{"formula": "tetragonal CrPt4PdP", "sg": "P4/mmm, #123", "xc": "HSE06", "calculated energy gap [eV]": 0.0}
{"formula": "Ca3Cd2AsP3", "sg": "Cm", "xc": "r²SCAN", "calculated density [g/cm^3]": 4.146, "mean nearest-neighbour distance [Å]": 2.665, "lattice parameter a [Å]": 15.41, "lattice constant b [Å]": 4.257, "unit-cell parameter c [Å]": 6.800, "β angle of the conventional unit cell [degrees]": 112.9}
{"formula": "tetragonal Ba5Hf4Te13", "sg": "I4/mmm, #139", "xc": "r²SCAN", "calculated density [g/cm^3]": 6.324, "mean nearest-neighbour distance [Å]": 2.999, "lattice parameter a [Å]": 5.610, "unit-cell parameter c [Å]": 51.05, "average distance from the Te site to its first coordination shell [Å]": 2.831}
{"formula": "tetragonal LuSbO4", "sg": "I41/amd, #141", "xc": "HSE06", "photon energy at which the absorption coefficient reaches 10 μm⁻¹ [eV]": 5.077, "R at 589 nm [%]": 9.214, "n at 589 nm": 1.872, "extinction coefficient at 589 nm": 0.000, "n at 193 nm": 2.165, "extinction coefficient at 193 nm": 0.554}
{"formula": "orthorhombic SrNi2Ga2", "sg": "Fddd, #70", "xc": "PBEsol", "minimum optical phonon frequency ω_min at the Γ point (imaginary modes negative) [1/cm]": 48.29}
{"formula": "Ca2CdPBi", "sg": "Cmc21", "case": "-2.25% uniaxial strain along [100]", "xc": "SevenNet-l3i5 (machine-learned potential)", "remark": "doubtful: it relaxed to a cell whose proportions differ from the given one's by over 8%", "E(ε) − E(0) [meV per atom]": 1.894, "uniaxial stress (tension positive) [GPa]": -0.982}
{"formula": "NaBa2Sr2B3N6", "sg": "Fmmm", "xc": "rev-vdW-DF2", "hole conductivity effective mass (directional harmonic mean) [m0]": 0.705}
{"formula": "PbZnTe2", "sg": "R3m", "case": "-1% biaxial strain in the (0001) plane", "xc": "rVV10", "minimum optical phonon frequency ω_min at the Γ point (imaginary modes negative) [1/cm]": 21.13}
{"formula": "tetragonal YLuBi2", "sg": "P4/mmm, #123", "xc": "LDA", "remark": "without LO-TO splitting", "highest optical phonon frequency at Γ [1/cm]": 164}
{"formula": "hexagonal ScTl3C3", "sg": "P63/mmc, #194", "xc": "PBEsol", "remark": "without LO-TO splitting", "highest optical phonon frequency at Γ [1/cm]": 533}
{"formula": "orthorhombic Zr2TiCo3Cu6", "sg": "Cmmm, #65", "xc": "r²SCAN+rVV10", "remark": "doubtful: it includes the strain energy of another functional's geometry", "formation energy per atom [eV atom⁻¹]": -0.1}
{"formula": "Ga2Al3PAs4", "sg": "Imm2", "xc": "GW (G0W0@PBEsol)", "calculated minimum vertical band gap [eV]": 1.986}
{"formula": "InAl5As3P3", "sg": "P3m1", "xc": "PBEsol", "calculated minimum vertical band gap [eV]": 1.153}
{"formula": "orthorhombic ordered Mo0.5W0.5RhCo2", "sg": "Amm2, #38", "xc": "MACE-MPA-0 (machine-learned potential)", "bulk modulus B0 [GPa]": 267}
{"formula": "monoclinic Cu4MnSi2S7", "sg": "C2, #5", "xc": "HSE06", "V/N [Å^3/atom]": 18}
{"formula": "ordered GaSe0.5S0.5", "case": "nanosheet", "xc": "PBEsol", "calculated minimum vertical band gap [eV]": 2.378}